DFT results

GeSn4S2Te3 (space group I4mm, no. 107) / DFT (PBEsol) / calculated bandgap: 0.00 eV
Ga4P3As (space group Amm2), +2.25% uniaxial strain along [100] / PET-MAD-S 1.6 (machine-learned potential) / mean atomic volume: 21.1 Å³/atom